Computed values

1. normal-density SiO2 continuous random network generated by bond switching, one N2 molecule: transition-state theory on rev-vdW-DF2 on r2SCAN+rVV10 geometries (remark: the same calculation in r2SCAN+rVV10 missed its lab check on average over such films; the glass is a bond-switching model; uncertain by an order of magnitude or more; this model of silica is too open, and so too permeable; in some cells the top is approximate, as no saddle converged) log10 permeability in mol/(m s Pa) at 25 °C (dilute-gas limit, median of 5 cells) -30.7, log10 permeability in mol/(m s Pa) at 200 °C (dilute-gas limit, median of 5 cells) -25.0, log10 permeability in mol/(m s Pa) at 400 °C (dilute-gas limit, median of 5 cells) -22.1, log10 permeability in mol/(m s Pa) at 900 °C (dilute-gas limit, median of 5 cells) -19.0